Formula  Space group  experimental value  Method  Result
calcium monocarbide (CaC)  C2/c, #15  -  r2SCAN meta-GGA  theoretical density 1.91 g/cc; cohesive energy 5.04 eV/atom; electronic DOS g(EF) 0.214 per eV per atom
LiScMg6Ti2C  P3m1  -  r2SCAN meta-GGA  theoretical density 2.33 g/cc; E_hull (compound itself excluded from the hull) 47 meV atom⁻¹; cohesive energy 3.17 eV/atom; electronic DOS g(EF) 0.54 per eV per atom
boron nitride (BN)  P6̄m2, #187  BN (phase not stated): density = 2.25 g/cm³ (ceramic, 0 to 5% porosity), cohesive energy = 306.13 kcal/mol (single crystal, 0 K)  r2SCAN meta-GGA  theoretical density 2.22 g/cc; E_hull (compound itself excluded from the hull) -1220 meV atom⁻¹; cohesive energy 6.87 eV/atom
RbBiO₂  Pbcm, #57  -  r2SCAN+rVV10  theoretical density 6.21 g/cc; E_hull (compound itself excluded from the hull) 64 meV atom⁻¹; cohesive energy 3.72 eV/atom
LiGaAl₂SnAs₄  P3m1, #156  -  r2SCAN meta-GGA  theoretical density 4.31 g/cc; cohesive energy 3.41 eV/atom
LiRhBi  P6₃/mmc, #194  -  r2SCAN meta-GGA  theoretical density 9.75 g/cc; E_hull (compound itself excluded from the hull) 112 meV atom⁻¹; cohesive energy 3.40 eV/atom; electronic DOS g(EF) 0.47 per eV per atom
Ni9O14  C2/m  -  r2SCAN+U  theoretical density 5.34 g/cc; E_hull (compound itself excluded from the hull) 88 meV atom⁻¹
Pt₂TeSe  R3m, #160  -  r2SCAN meta-GGA  theoretical density 11.28 g/cc; E_hull (compound itself excluded from the hull) 55 meV atom⁻¹; electronic DOS g(EF) 0.49 per eV per atom
KBa₃Ti₂Ta₂O₁₂  P4̄m2, #115  -  r2SCAN meta-GGA  theoretical density 7.02 g/cc; E_hull (compound itself excluded from the hull) 3 meV atom⁻¹; cohesive energy 6.57 eV/atom; electronic DOS g(EF) 0.21 per eV per atom
Ti3SbB3O13  R3  -  r2SCAN meta-GGA  theoretical density 4.21 g/cc; cohesive energy 6.24 eV/atom
Li₂MgTiO₄  Pc, #7  -  r2SCAN meta-GGA  theoretical density 2.79 g/cc; E_hull (compound itself excluded from the hull) 50 meV atom⁻¹; cohesive energy 5.46 eV/atom
BeSiP2  I-42d  -  r2SCAN meta-GGA  theoretical density 2.46 g/cc; E_hull (compound itself excluded from the hull) -153 meV atom⁻¹; cohesive energy 4.26 eV/atom
BeB₂O₄  Pmn2₁, #31  -  r2SCAN meta-GGA  theoretical density 3.22 g/cc; E_hull (compound itself excluded from the hull) 86 meV atom⁻¹; cohesive energy 6.55 eV/atom
CoZn  C222₁, #20  -  r2SCAN meta-GGA  theoretical density 8.43 g/cc; E_hull (compound itself excluded from the hull) 32 meV atom⁻¹; cohesive energy 3.12 eV/atom; electronic DOS g(EF) 0.49 per eV per atom
YCr(BO3)2  R-3  -  r2SCAN+U  theoretical density 4.21 g/cc; E_hull (compound itself excluded from the hull) 14 meV atom⁻¹
FeAlN₂  Pna2₁, #33  -  r2SCAN meta-GGA  theoretical density 4.23 g/cc; E_hull (compound itself excluded from the hull) 62 meV atom⁻¹; cohesive energy 5.29 eV/atom